DFT results

Formula & Space group & System & Theory & Result \\
\hline
BaPdGa$_{3}$ & Cmcm & - & r2SCAN meta-GGA & optical dielectric constant (real part, 633 nm) -8.3; imaginary permittivity ε″ at 633 nm 15 \\
Y$_{4}$SnGeC & Cmcm & - & r2SCAN meta-GGA & imaginary part of the interband dielectric function at 3 eV 9.3; imaginary part of the interband dielectric function at 5 eV 7.4 \\
MgCd$_{2}$O$_{3}$ & Cc & - & r2SCAN meta-GGA & second-order elastic constant C$_{44}$ 24.0 GPa; second-order elastic constant C$_{55}$ 21.4 GPa; second-order elastic constant C$_{66}$ 32.7 GPa; second-order elastic constant C$_{15}$ 17.9 GPa; second-order elastic constant C$_{25}$ -13.0 GPa; second-order elastic constant C$_{35}$ 1.3 GPa \\
RbInUCl$_{6}$ & P-31c & - & r²SCAN+U & magnetization M 0.22 μB/atom \\
Cs$_{2}$Ce$_{2}$PuSe$_{6}$ & C2/m & - & HSE06 hybrid DFT & computed electronic band gap 1.19 eV \\
Ti$_{4}$Rh$_{5}$Al & P4/mmm & - & r2SCAN meta-GGA & ⟨q$_{Bader}$⟩(Ti) 1.44 e; ⟨q$_{Bader}$⟩(Rh) -1.55 e; ⟨q$_{Bader}$⟩(Al) 1.98 e \\
Hf2NiPd3Al2 & P3m1 & - & r2SCAN meta-GGA & imaginary part of the interband dielectric function at 3 eV 15; imaginary part of the interband dielectric function at 5 eV 7.3 \\
V5Si2As & I4/mcm & - & r2SCAN meta-GGA & shortest Si–Si bond length 2.33 Å; nearest-neighbour V–Si distance 2.41 Å; nearest-neighbour V–As distance 2.56 Å \\
CaAu$_{2}$Ge$_{2}$ & I4/mmm & - & r2SCAN meta-GGA & worst-axis ρ$_{0λ}$ 17.0 ×10⁻¹⁶ Ω m² \\
nickel hydrazinium sulfate & P-1 & - & HSE06 hybrid DFT & computed minimum direct energy gap 5.58 eV \\
La$_{2}$Ag$_{3}$ZnIn$_{4}$ & P-4m2 & - & r2SCAN meta-GGA & crystallographic density D$_{x}$ 7.74 g/cm3 \\
C$_{5}$H$_{3}$BrOS & P2$_{1}$/c & - & r²SCAN+rVV10 & oxygen electric field gradient (V$_{zz}$) -17.3 ×10²¹ V/m²; O quadrupolar asymmetry parameter η$_{Q}$ 0.21; abs(C$_{Q}$) for O 10.7 MHz; highest O NQR frequency 3.19 MHz; sulfur electric field gradient (V$_{zz}$) 15.7 ×10²¹ V/m²; S quadrupolar asymmetry parameter η$_{Q}$ 0.48 \\
Pd7GeAs2 & I4/mmm & - & r2SCAN meta-GGA & volume-normalized absorption cross section of a small nanosphere in water (400–700 nm) 18 μm²/μm³; volume-normalized absorption cross section of a small nanosphere in water (700–1350 nm) 4.3 μm²/μm³ \\
Y$_{6}$GaSb$_{2}$ & P-62m & 121Sb Mössbauer spectrum & r²SCAN+rVV10 & Sb Mössbauer isomer shift with respect to InSb 1.86 mm/s; quadrupole coupling eQV_zz at the Sb site -0.18 mm/s; antimony electric field gradient (V$_{zz}$) 0.41 ×10²¹ V/m²; Sb quadrupolar asymmetry parameter η$_{Q}$ 0.00 \\
Ta$_{4}$GaC$_{3}$ & P6$_{3}$/mmc & - & r2SCAN meta-GGA & Ta 5d PDOS per atom integrated over occupied states 3.8; DOS-weighted average of E − E$_{F}$ over occupied Ta 5d states -4.48 eV; Ga 4s PDOS per atom integrated over occupied states 1.1; DOS-weighted average of E − E$_{F}$ over occupied Ga 4s states -7.08 eV; Ga 4p PDOS per atom integrated over occupied states 2.2; DOS-weighted average of E − E$_{F}$ over occupied Ga 4p states -3.72 eV \\
AuIn$_{3}$O$_{6}$ & P-1 & - & r2SCAN meta-GGA & K/μ 2.76; P-wave velocity V$_{P}$ 5.44 km s⁻¹; v$_{t}$ 2.69 km s⁻¹; mean sound velocity v$_{m}$ 3.02 km s⁻¹; Debye temperature (Θ$_{D}$) 389 K; minimum lattice thermal conductivity κ$_{min}$ 1.1 W/m·K \\
FeAuBr$_{4}$ & P-42c & - & r²SCAN+U+rVV10 & iron electric field gradient (V$_{zz}$) -3.39 ×10²¹ V/m²; Fe quadrupolar asymmetry parameter η$_{Q}$ 0.01; bromine electric field gradient (V$_{zz}$) -23.0 ×10²¹ V/m²; Br quadrupolar asymmetry parameter η$_{Q}$ 0.66; abs(C$_{Q}$) for Br 172 MHz; highest Br NQR frequency 91.8 MHz \\
AcCrRuO$_{6}$ & C2 & - & r²SCAN+U & CB effective mass m$_{e}$* at 11° from the a* direction 3.3 mₑ; effective electron mass in the b direction 5.6 mₑ; m$_{e}$* at 11° from c 13 mₑ \\
Ag6Al & I4/mmm & - & r2SCAN meta-GGA & imaginary part of the interband dielectric function at 3 eV 4.3; imaginary part of the interband dielectric function at 5 eV 3.5 \\
Y$_{6}$Co$_{2}$Rh & C2/m & - & r2SCAN meta-GGA & volume magnetization μ$_{0M}$ 0.015 T; spin polarisation P(E$_{F}$) -1 % \\
BaLaPd2 & P21/m & - & r2SCAN meta-GGA & bare conduction-electron plasma energy E$_{p}$ 3.67 eV; minimum unscreened plasma energy over polarizations 3.14 eV; energy of the lowest-lying plasmon 9.54 eV; α$_{s}$ (opaque sample) 50 %; daylight transmittance of a 10 nm film 34 %; hyperbolic bandwidth 0.00 eV \\
cubic barium bismuthate & Fm-3m & - & r2SCAN meta-GGA & electronic DOS at the Fermi energy 0.032 per eV per atom \\
Sr$_{2}$Co$_{3}$O$_{8}$ & P-1 & - & r²SCAN+U & ΔE$_{hull}$ 70 meV atom⁻¹; crystallographic density D$_{x}$ 5.10 g/cm3 \\
NaZnAsS$_{3}$ & P2$_{1}$/m & - & HSE06 hybrid DFT & computed minimum direct energy gap 2.15 eV; bandgap calculated with spin–orbit coupling (SOC) 1.99 eV \\
CoSc$_{2}$TiO$_{6}$ & R3 & - & r²SCAN+U shifted to the HSE06 gap & refractive index perpendicular to the c axis at 589 nm 2.23; n (E ∥ c, λ = 589 nm) 2.16 \\
La$_{2}$Ir$_{2}$Zn$_{3}$ & C2/m & - & r2SCAN meta-GGA & optical dielectric constant (real part, 633 nm) 2.7; imaginary permittivity ε″ at 633 nm 18 \\
C18H16BrNO4 & P21 & - & HSE06 hybrid DFT & computed minimum direct energy gap 4.56 eV; bandgap calculated with spin–orbit coupling (SOC) 4.55 eV \\
MoPt$_{9}$Cu$_{2}$ & P4/mmm & - & r2SCAN meta-GGA & free-carrier plasma frequency 4.22 eV; rms Fermi velocity ⟨v_F²⟩^(1/2) 3.19 ×10⁵ m/s; ρλ 9.81 ×10⁻¹⁶ Ω m²; minimum plasma energy ħω_p 3.23 eV; largest principal value of ω$_{p}$ 4.64 eV; best-axis ρλ 8.33 ×10⁻¹⁶ Ω m² \\
RbLiScBr5 & C2/c & - & r²SCAN+rVV10 & nearest-neighbour Li–Br distance 2.48 Å; nearest-neighbour Sc–Br distance 2.64 Å; nearest-neighbour Rb–Br distance 3.33 Å \\
K3TiCl7 & Cm & - & r²SCAN+rVV10 shifted to the HSE06 gap & optical absorption edge at 1 μm⁻¹ (direct transitions only) 3.20 eV; computed onset–gap separation (E$_{onset}$ − E$_{gap}$) 0.02 eV; optical absorption edge at 10 μm⁻¹ (direct transitions only) 3.36 eV; coefficient of direct absorption for 589 nm light 0.00 per μm; limiting efficiency of a 0.5-micrometre-thick solar cell based on the direct absorption spectrum 2.8 % \\
C22H32N12O10Zn & P-1 & - & r²SCAN+rVV10 & computed electronic band gap 3.01 eV \\
Zr$_{4}$ZnSn & P4/mcc & - & r2SCAN meta-GGA & zirconium 4d density of states at the Fermi energy per eV per zirconium atom 1.19; zinc 3d density of states at the Fermi energy per eV per zinc atom 0.031; tin 5s density of states at the Fermi energy per eV per tin atom 0.018; tin 5p density of states at the Fermi energy per eV per tin atom 0.16 \\